Simulation summary

| Formula | Case | Theory | Remark | Result |
|---|---|---|---|---|
| SiOCH model surface of methylated a-SiO2 (2.8 Si-CH3/nm², 1.4 OH/nm²) | reaction OH* + HCOOH → O2CH* + H2O, 1.45 nm² cell, gas at 10 Pa | transition-state theory on r2SCAN+rVV10 | this method missed its lab check on sticking probabilities; one patch of a glass that a learned potential made; the saddle covers only part of the step; the slab may have a lower form | log10(net TOF / s⁻¹) at 150 °C, without competing reactions -2.6; log10(net TOF / s⁻¹) at 250 °C, without competing reactions -2.3; log10(net TOF / s⁻¹) at 350 °C, without competing reactions -2.1; log10(net TOF / s⁻¹) at 450 °C, without competing reactions -1.9 |
| bare Ru(0001) slab | reaction Ru(dmbd)(CO)3 → Ru(dmbd)(CO)2* + CO* (Ru(dmbd)(CO)3 = tricarbonyl(2,3-dimethylbutadiene)ruthenium) at a full inhibitor layer of bis(dimethylamino)dimethylsilane (bound by SiMe2(NMe2)2 → SiC6H17N2* + ½ H2; 1.9 per nm²), less one molecule per cell,, 1.57 nm² cell, gas at 10 Pa | transition-state theory on rev-vdW-DF2//r2SCAN+rVV10 | not checked against measurements; the product can fall back, so it assumes a further step that takes 1 s; with estimated vibrations | log10(net TOF / s⁻¹) at 150 °C, without competing reactions 0.6; log10(net TOF / s⁻¹) at 250 °C, without competing reactions 0.4; log10(net TOF / s⁻¹) at 350 °C, without competing reactions 0.4 |
| bare W(110) slab | reaction Hf(NMe2)4 → C8H23HfN4* + H* (by C-H scission; Hf(NMe2)4 = tetrakis(dimethylamido)hafnium) at a full inhibitor layer of acetylacetone (enol) (bound by Hacac → C5H7O2* + ½ H2; 2.7 per nm²), less one molecule per cell,, 1.48 nm² cell, gas at 10 Pa | transition-state theory on r2SCAN+rVV10 | not checked against measurements; assumes that the H is carried off; with estimated vibrations | log10(net TOF / s⁻¹) at 150 °C, without competing reactions 0.7; log10(net TOF / s⁻¹) at 250 °C, without competing reactions -0.7; log10(net TOF / s⁻¹) at 350 °C, without competing reactions -1.7 |
| bare Cu(111) slab | reaction hexyne → C6H9* + H* (by C-H scission; hexyne = 3-hexyne), 0.88 nm² cell, gas at 10 Pa | transition-state theory on rev-vdW-DF2//r2SCAN+rVV10 | this method missed its lab check on sticking probabilities; assumes that the H is carried off | log10(net TOF / s⁻¹) at 150 °C, without competing reactions 1.0; log10(net TOF / s⁻¹) at 250 °C, without competing reactions 2.4; log10(net TOF / s⁻¹) at 350 °C, without competing reactions 1.9; log10(net TOF / s⁻¹) at 450 °C, without competing reactions 1.6 |
| amorphous HfO2 with 6.7×10¹⁴ OH/cm² | reaction O-H* + Hf(NMe2)4 → O-Hf(NMe2)3* + HNMe2 (Hf(NMe2)4 = tetrakis(dimethylamido)hafnium) at a full inhibitor layer of pivalic acid (bound by tBuCOOH + OH* → C5H9O2* + H2O; 3.3 per nm²), 1.19 nm² cell, gas at 10 Pa | transition-state theory on r2SCAN+rVV10 | not checked against measurements; a surface atom is drawn up, over an unknown barrier; an unconfirmed saddle; one patch of a glass that a learned potential made; with estimated vibrations | log10(net TOF / s⁻¹) at 150 °C, without competing reactions -28.7; log10(net TOF / s⁻¹) at 250 °C, without competing reactions -24.3; log10(net TOF / s⁻¹) at 350 °C, without competing reactions -21.2 |
| bare Mo(110) slab | reaction Mo(C6H6)2 → C12H11Mo* + H* (by C-H scission) at a full inhibitor layer of aniline (bound by aniline → C6H6N* + ½ H2; 2.6 per nm²), less one molecule per cell,, 1.54 nm² cell, gas at 10 Pa | transition-state theory on optB88-vdW//r2SCAN+rVV10 | not checked against measurements; a structure isn't fully relaxed; with estimated vibrations | log10(net TOF / s⁻¹) at 150 °C, without competing reactions 4.2; log10(net TOF / s⁻¹) at 250 °C, without competing reactions 4.2; log10(net TOF / s⁻¹) at 350 °C, without competing reactions 4.1 |
| a-Si3N4 with an areal density of 4.3 per nm² for NH2 and 4.3 per nm² for NH | reaction N-H* + SiMe3(NHSiMe3) → N-SiMe3* + SiMe3(NH2) (SiMe3(NHSiMe3) = hexamethyldisilazane), 1.16 nm² cell, gas at 10 Pa | transition-state theory on r2SCAN+rVV10 | this method missed its lab check on sticking probabilities; its edge-sharing tetrahedra may be unusually reactive; one patch of a glass that a learned potential made; the slab has a lower form | log10(net TOF / s⁻¹) at 150 °C, without competing reactions -13.0; log10(net TOF / s⁻¹) at 250 °C, without competing reactions -10.9; log10(net TOF / s⁻¹) at 350 °C, without competing reactions -9.5; log10(net TOF / s⁻¹) at 450 °C, without competing reactions -8.4 |
| amorphous Al2O3 with 7.2×10¹⁴ OH/cm² | reaction O-H* + Mo(NMe2)4 → O-Mo(NMe2)3* + HNMe2 (Mo(NMe2)4 = tetrakis(dimethylamido)molybdenum) at a full inhibitor layer of aniline (bound by aniline + OH* → C6H6N* + H2O; 4.5 per nm²), 1.11 nm² cell, gas at 10 Pa | transition-state theory on optB88-vdW//r2SCAN+rVV10 | not checked against measurements; from a constrained structure, not a true saddle; its electronic state is in doubt; one patch of a glass that a learned potential made; other bonds change too; the final products' energy is unknown; the slab has a lower form; with estimated vibrations | log10(net TOF / s⁻¹) at 150 °C, without competing reactions -131.1; log10(net TOF / s⁻¹) at 250 °C, without competing reactions -107.0; log10(net TOF / s⁻¹) at 350 °C, without competing reactions -90.7 |
| pristine (100) surface of TiN | reaction MoF6 → MoF6* (between the inhibitors) at a full inhibitor layer of butanethiol (bound by BuSH → C4H9S* + ½ H2; 5.6 per nm²), less one molecule per cell,, 1.78 nm² cell, gas at 10 Pa | transition-state theory on r2SCAN+rVV10 | not checked against measurements; from a constrained structure, not a true saddle; the adsorbed precursor is ionized, so this holds only at about one per cell; the inhibitors move aside, over an unknown barrier; the reference layer relaxed to a lower form; the top may be a constrained point on the way into the layer; with estimated vibrations | log10(net TOF / s⁻¹) at 250 °C, without competing reactions 4.2; log10(net TOF / s⁻¹) at 400 °C, without competing reactions 4.1; log10(net TOF / s⁻¹) at 550 °C, without competing reactions 4.1 |
| amorphous Ta2O5 with 4.7×10¹⁴ OH/cm² | reaction O-H* + MoO2Cl2 → O-MoO2Cl* + HCl at a full inhibitor layer of ethanol (bound by EtOH + OH* → C2H5O* + H2O; 4.7 per nm²), less one molecule per cell,, 1.27 nm² cell, gas at 10 Pa | transition-state theory on optB88-vdW//r2SCAN+rVV10 | not checked against measurements; from a constrained structure, not a true saddle; one patch of a glass that a learned potential made; the products lie above the transition state; the slab has a lower form; with estimated vibrations | log10(net TOF / s⁻¹) at 250 °C, without competing reactions 3.4; log10(net TOF / s⁻¹) at 400 °C, without competing reactions 3.0; log10(net TOF / s⁻¹) at 550 °C, without competing reactions 2.5 |